First-principles data

| compound | space group | functional | result |
|---|---|---|---|
| SmAuSn | #186 | r²SCAN | electrons per atom (filled shells, Sn 5p) 3.1; band centre from the Fermi level (filled shells, Sn 5p) -3.06 eV |
| C28H26Cu2N6S4 | #2 | r2SCAN+rVV10 | electrons per atom (filled shells, N 2p) 3.4; band centre from the valence band top (filled shells, N 2p) -5.67 eV; electrons per atom (filled shells, H 1s) 0.6; band centre from the valence band top (filled shells, H 1s) -6.92 eV; electrons per atom (filled shells, Cu 3d) 9.7; band centre from the valence band top (filled shells, Cu 3d) -1.20 eV |
| Ca2Mg2CuP3 | #194 | r²SCAN | electrons per atom (filled shells, Cu 3d) 9.8; band centre from the valence band top (filled shells, Cu 3d) -3.10 eV; electrons per atom (filled shells, P 3p) 4.9; band centre from the valence band top (filled shells, P 3p) -2.90 eV |
| La5AgIn4 | P4/mmm | r²SCAN | electrons per atom (filled shells, In 5s) 1.2; band centre from the Fermi level (filled shells, In 5s) -5.29 eV; electrons per atom (filled shells, In 5p) 2.0; band centre from the Fermi level (filled shells, In 5p) -1.41 eV |
| TiRhIr4 | #65 | r²SCAN | electrons per atom (filled shells, Ti 3d) 2.8; band centre from the Fermi level (filled shells, Ti 3d) -2.58 eV; electrons per atom (filled shells, Rh 4d) 8.2; band centre from the Fermi level (filled shells, Rh 4d) -3.16 eV; electrons per atom (filled shells, Ir 5d) 7.9; band centre from the Fermi level (filled shells, Ir 5d) -3.51 eV |
| YCo2CmO6 | Pmc21 | r2SCAN+U | electrons per atom (filled shells, Cm 5f) 7.1; band centre from the valence band top (filled shells, Cm 5f) -0.75 eV; electrons per atom (filled shells, O 2p) 4.9; band centre from the valence band top (filled shells, O 2p) -3.15 eV |
| Nb2Cu2GeSi | #99 | r²SCAN | electrons per atom (filled shells, Nb 4d) 4.4; band centre from the Fermi level (filled shells, Nb 4d) -2.64 eV; electrons per atom (filled shells, Cu 3d) 9.7; band centre from the Fermi level (filled shells, Cu 3d) -4.01 eV; electrons per atom (filled shells, Ge 4s) 1.3; band centre from the Fermi level (filled shells, Ge 4s) -10.02 eV |
| NaBaNiH3 | P63/mmc | r²SCAN | electrons per atom (filled shells, Ba 5p) 6.0; band centre from the valence band top (filled shells, Ba 5p) -13.39 eV; electrons per atom (filled shells, Ni 3d) 9.2; band centre from the valence band top (filled shells, Ni 3d) -0.94 eV; electrons per atom (filled shells, H 1s) 1.5; band centre from the valence band top (filled shells, H 1s) -4.52 eV |
| BaAgGa2Ge | #44 | r²SCAN | electrons per atom (filled shells, Ga 4p) 2.3; band centre from the Fermi level (filled shells, Ga 4p) -3.15 eV; electrons per atom (filled shells, Ge 4s) 1.4; band centre from the Fermi level (filled shells, Ge 4s) -8.49 eV; electrons per atom (filled shells, Ge 4p) 3.2; band centre from the Fermi level (filled shells, Ge 4p) -2.69 eV |
| HfPd3 | #166 | r²SCAN | electrons per atom (filled shells, Hf 5d) 2.7; band centre from the Fermi level (filled shells, Hf 5d) -3.44 eV; electrons per atom (filled shells, Pd 4d) 9.3; band centre from the Fermi level (filled shells, Pd 4d) -3.56 eV |
| CsSbF6 | R-3 | r²SCAN | electrons per atom (filled shells, F 2p) 5.6; band centre from the valence band top (filled shells, F 2p) -1.12 eV |
| Y3PdAg2In3 | P-62m | r²SCAN | electrons per atom (filled shells, Y 4d) 2.0; band centre from the Fermi level (filled shells, Y 4d) -2.04 eV; electrons per atom (filled shells, Pd 4d) 9.3; band centre from the Fermi level (filled shells, Pd 4d) -3.28 eV; electrons per atom (filled shells, Ag 4d) 9.7; band centre from the Fermi level (filled shells, Ag 4d) -5.38 eV |
| NaLaScSbO6 | #7 | r²SCAN | electrons per atom (filled shells, Sb 5s) 0.7; band centre from the valence band top (filled shells, Sb 5s) -7.29 eV; electrons per atom (filled shells, Sb 5p) 1.0; band centre from the valence band top (filled shells, Sb 5p) -4.12 eV; electrons per atom (filled shells, O 2p) 5.0; band centre from the valence band top (filled shells, O 2p) -1.68 eV |
| C15 LuRh2 | #227 | r²SCAN | electrons per atom (filled shells, Lu 5d) 2.0; band centre from the Fermi level (filled shells, Lu 5d) -2.76 eV; electrons per atom (filled shells, Lu 4f) 14; band centre from the Fermi level (filled shells, Lu 4f) -4.87 eV; electrons per atom (filled shells, Rh 4d) 8.3; band centre from the Fermi level (filled shells, Rh 4d) -2.73 eV |
| SrRuSi2 | #11 | r²SCAN | electrons per atom (filled shells, Ru 4d) 7.7; band centre from the Fermi level (filled shells, Ru 4d) -2.49 eV; electrons per atom (filled shells, Si 3p) 3.0; band centre from the Fermi level (filled shells, Si 3p) -3.10 eV |
| C11H10N4O | #41 | r2SCAN+rVV10 | electrons per atom (filled shells, C 2p) 2.7; band centre from the valence band top (filled shells, C 2p) -5.27 eV; electrons per atom (filled shells, H 1s) 0.7; band centre from the valence band top (filled shells, H 1s) -6.44 eV; electrons per atom (filled shells, O 2p) 4.7; band centre from the valence band top (filled shells, O 2p) -3.24 eV |
| Sc2MnGa8 | P4/mmm | r²SCAN | electrons per atom (filled shells, Ga 4p) 2.1; band centre from the Fermi level (filled shells, Ga 4p) -3.85 eV |
| C14H8S4 | #2 | r2SCAN+rVV10 | electrons per atom (filled shells, C 2p) 3.1; electrons per atom (filled shells, H 1s) 0.7; band centre from the valence band top (filled shells, H 1s) -7.14 eV; electrons per atom (filled shells, S 3p) 3.9; band centre from the valence band top (filled shells, S 3p) -4.81 eV |
| BaCu2GaSe4 | #121 | r²SCAN | electrons per atom (filled shells, Ba 5p) 6.0; band centre from the Fermi level (filled shells, Ba 5p) -12.47 eV; electrons per atom (filled shells, Cu 3d) 9.7; band centre from the Fermi level (filled shells, Cu 3d) -2.11 eV; electrons per atom (filled shells, Ga 4s) 1.0; band centre from the Fermi level (filled shells, Ga 4s) -7.56 eV |
| Ca4ZnFe3Si8O24 | #3 | r2SCAN+U | electrons per atom (filled shells, O 2p) 5.2; band centre from the valence band top (filled shells, O 2p) -5.09 eV |
| Au6Ga2Ge | C2/m | r²SCAN | electrons per atom (filled shells, Ge 4s) 1.6; band centre from the Fermi level (filled shells, Ge 4s) -8.39 eV; electrons per atom (filled shells, Ge 4p) 2.8; band centre from the Fermi level (filled shells, Ge 4p) -4.24 eV |
| Ti3Co2Pd2As4 | #6 | r²SCAN | electrons per atom (filled shells, Ti 3d) 2.9; band centre from the Fermi level (filled shells, Ti 3d) -2.14 eV; electrons per atom (filled shells, Co 3d) 7.9; band centre from the Fermi level (filled shells, Co 3d) -2.05 eV; electrons per atom (filled shells, Pd 4d) 9.2; band centre from the Fermi level (filled shells, Pd 4d) -3.70 eV |
| VWCoIr | Pmmm | r²SCAN | electrons per atom (filled shells, Ir 5d) 7.9; band centre from the Fermi level (filled shells, Ir 5d) -3.74 eV |
| FeAsO4 | #181 | r2SCAN+U | electrons per atom (filled shells, O 2p) 5.1; band centre from the valence band top (filled shells, O 2p) -2.20 eV |
| Ag2AuGeTe4 | #121 | r2SCAN+rVV10 | electrons per atom (filled shells, Ag 4d) 9.8; band centre from the Fermi level (filled shells, Ag 4d) -4.27 eV; electrons per atom (filled shells, Au 5d) 9.7; band centre from the Fermi level (filled shells, Au 5d) -4.01 eV; electrons per atom (filled shells, Ge 4s) 1.5; band centre from the Fermi level (filled shells, Ge 4s) -9.42 eV |
| Hf3Zr3ZnSb2 | #189 | r²SCAN | electrons per atom (filled shells, Hf 5d) 3.2; band centre from the Fermi level (filled shells, Hf 5d) -1.58 eV; electrons per atom (filled shells, Zr 4d) 3.2; band centre from the Fermi level (filled shells, Zr 4d) -1.63 eV; electrons per atom (filled shells, Zn 3d) 9.9; band centre from the Fermi level (filled shells, Zn 3d) -7.25 eV |
| C11H12Cl2N2OS | P-1 | r2SCAN+rVV10 | electrons per atom (filled shells, C 2p) 2.7; band centre from the valence band top (filled shells, C 2p) -5.19 eV; electrons per atom (filled shells, H 1s) 0.7; band centre from the valence band top (filled shells, H 1s) -5.66 eV; electrons per atom (filled shells, O 2p) 4.6; band centre from the valence band top (filled shells, O 2p) -3.98 eV |
| SrMg3Zn3 | #176 | r²SCAN | electrons per atom (filled shells, Zn 3d) 10; band centre from the Fermi level (filled shells, Zn 3d) -7.57 eV |
| Tl4AgNp3O12 | Im-3m | r2SCAN+U | electrons per atom (filled shells, Tl 6s) 1.8; band centre from the Fermi level (filled shells, Tl 6s) -2.59 eV; electrons per atom (filled shells, Tl 6p) 0.5; band centre from the Fermi level (filled shells, Tl 6p) -3.01 eV; electrons per atom (filled shells, Ag 4d) 9.6; band centre from the Fermi level (filled shells, Ag 4d) -2.37 eV |
| V3WMo8 | Immm | r²SCAN | electrons per atom (filled shells, V 3d) 3.8; band centre from the Fermi level (filled shells, V 3d) -1.88 eV; electrons per atom (filled shells, W 5d) 4.9; band centre from the Fermi level (filled shells, W 5d) -2.94 eV; electrons per atom (filled shells, Mo 4d) 5.2; band centre from the Fermi level (filled shells, Mo 4d) -2.62 eV |
| Ag2AuAsSe4 | #82 | r2SCAN+rVV10 | electrons per atom (filled shells, As 4p) 2.8; electrons per atom (filled shells, Se 4p) 4.6; band centre from the Fermi level (filled shells, Se 4p) -3.47 eV |
| C8H5F2N3S | #14 | r2SCAN+rVV10 | electrons per atom (filled shells, C 2p) 2.6; band centre from the valence band top (filled shells, C 2p) -5.65 eV; electrons per atom (filled shells, H 1s) 0.6; band centre from the valence band top (filled shells, H 1s) -6.88 eV; electrons per atom (filled shells, N 2p) 3.6; band centre from the valence band top (filled shells, N 2p) -4.79 eV |